DFT results

Crystal  Space group  System  Theory  Remark  Result
iron  #225  (001) slab, 5.1 Å thin film  DFT-PBEsol  doubtful  near-Fermi-level density of states (DOS, window half-width ≈ 0.2 eV) 2.676 states/eV per atom
PtCu  P-6m2  -  PW91  doubtful  near-Fermi-level density of states (DOS, window half-width ≈ 0.2 eV) 0.427 states/eV per atom
TiMo4  #69  (010) slab, 4.5 Å thin film  DFT-PBE  -  near-Fermi-level density of states (DOS, window half-width ≈ 0.2 eV) 1.336 states/eV per atom
PdNiSi4  R-3m  -  rev-vdW-DF2  -  near-Fermi-level density of states (DOS, window half-width ≈ 0.2 eV) 0.333 states/eV per atom
AuCuFe2Bi2  -  thin film exposing the (001) face, thickness ~8 Å, P replacing the outermost Bi atoms  DFT-PBE  -  near-Fermi-level density of states (DOS, window half-width ≈ 0.2 eV) 1.143 states/eV per atom; spin polarisation of the electronic states near the Fermi level -76.91 %; maximum spin magnetic moment on a single atom 3.102 Bohr magnetons
Ge3C  P63mc  (10-10) surface, 9.3 Å film  r2SCAN+rVV10  -  near-Fermi-level density of states (DOS, window half-width ≈ 0.2 eV) 0.302 states/eV per atom
Lu2Pd2Pb  #127  (100) slab, 7.7 Å thin film  DFT (r2SCAN)  -  near-Fermi-level density of states (DOS, window half-width ≈ 0.2 eV) 0.551 states/eV per atom
titania  -  thin film exposing the (100) face, thickness ~9 Å, Se replacing the outermost O atoms  DFT-PBEsol  doubtful  near-Fermi-level density of states (DOS, window half-width ≈ 0.2 eV) 0.336 states/eV per atom